First-principles data

compound, space group, system, theory, computed energy gap [eV]
Na2CuTaS4, I-42m, -, mBJ, 1.27
Ga3AlAs2Bi2, Pmm2, -, rSCAN, 0.00
Ag2CdI4, P-42m, -, hybrid DFT (HSE06), 2.86
AgSCO3F3, R-3, -, optPBE-vdW, 2.70
9R-barium metasilicate, -, -, M05-2X, 9.11
Pb3SnSTe3, R3m, [0001] axis strained uniaxially by +1%, r²SCAN+rVV10, 0.51
MnCoGa, I4mm, -, DFT (r2SCAN), 0.00
LaAgSi, I41md, -, HSE03, 0.00